DFT results

crystal	symmetry	system	theory	remark	result
amorphous In-Ga-Zn-O (In:Ga:Zn = 4:1:1)	-	Ga atom (with a share of the trapped electrons; neighbours O at 1.81, 1.87 and 1.93 Å; nearest metal In at 2.90 Å; 1.49 Å from the defect) at an O vacancy (charge 0; the missing O was bonded to 3 In and 1 Ga; nearest metals Ga at 1.5 Å, In at 1.8 Å, In at 2.3 Å, In at 2.8 Å and In at 3.8 Å)	LAK ΔSCF on r2SCAN geometries	not checked against measurements; a learned potential made the glass	Ga 2p core-level binding energy shift relative to the Ga average in the defect-free film -0.31 eV
tetragonal AlN2Ti	I4_1/amd	V_Al–O complex, O surrounded by 2 Al, 3 Ti and 1 N, lattice N moved out of its regular sites	PBEsol on rescaled r2SCAN geometries	not checked against measurements; a site further from the vacancy may bind it more; the lone vacancy reconstructs, with one Ti atom moved from its own site to a site of Al	interstitial O–vacancy binding energy without zero-point correction (positive = attractive) -0.11 eV; zero-point-corrected vacancy binding energy E_bind of interstitial O (ZPE from r2SCAN, positive when binding is favorable) -0.11 eV
bare (100) face of W	-	one impact of a neutral 25 eV He atom, perpendicular impact on a slab at 0 K, lateral offsets of 0.70 Å from an uppermost W and 1.64 Å from W lying 1.5 Å below the top, depth positive below the highest host atom	r2SCAN molecular dynamics	one trajectory, not a mean	potential energy change at 0.4 fs 0.02 eV; potential energy change at 2.2 fs 0.09 eV; potential energy change at 4.1 fs 0.24 eV; potential energy change at 6 fs 1.25 eV; potential energy change at 8.1 fs 12.83 eV; potential energy change at 8.6 fs 15.12 eV
single Li adatom on a free-standing pristine 1H-WSe2 monolayer	-	in its adsorbed configuration	r2SCAN+rVV10	-	Bader charge of Li 0.90 e; closest Li–Se distance 2.47 angstrom
the reaction SiBr2Cl2* → SiBrCl2* + Br* on Si-terminated TaSi2(10-12)	-	-	rev-vdW-DF2	this method missed its lab check	reaction barrier measured from the adsorbed reactant 0.36 eV; transition-state energy referenced to the vapor-phase reactant -0.12 eV
hexagonal CSi	P6_3mc	I3 (T2) fault on the (0001) plane, image separation of 50 Å	HSE06 on r2SCAN geometries	a shift away from the gap comes only from the repetition	calculated band gap reduction -0.010 eV; VBM shift relative to the perfect crystal 0.035 eV; CBM shift relative to the perfect crystal 0.044 eV
fluorinated MgO(111), with 13.1 bridging F per nm²	-	recoil ejection of F from the surface, kick along the outward normal to the F atom, which has 3 F-Mg bonds to the surface and is outermost, 0.91 nm² cell at 0 K	PBEsol on r2SCAN geometries	not checked against measurements	unrelaxed binding energy of F (cost of removal as a neutral atom, all atoms fixed) 8.05 eV
scission of HCHO* into CH2* and O* on γ-TiAl(110) terminated by Al	-	-	optB88-vdW//rev-vdW-DF2	not checked against measurements	reaction energy E_rxn, non-interacting separate adsorbates -1.73 eV